Calculations on plasma-free (thermal) ALD of Mo on Mo(110) (dosing order: CpMo(NO)(CO)2, O3, H2) (doses: 10 Pa for 2 s then 100 Pa for 10 s then 100 Pa for 10 s, with 5 s purges) with a mean-field microkinetic model on optB88-vdW//rev-vdW-DF2 (worse than guessing on published processes) (remark: this model missed its lab check; the model has no sink for the precursor's carbon, so any that stays limits growth; saturation is unsure, as dense layers rebuild the surface; no growth of Mo, with solid MoO2 favoured; that may be false, as this functional puts deposition too far uphill) yield a net Mo atom uptake per ALD cycle at 100 °C of 0.00 atoms/nm² and a net Mo atom uptake per ALD cycle at 200 °C of 0.00 atoms/nm².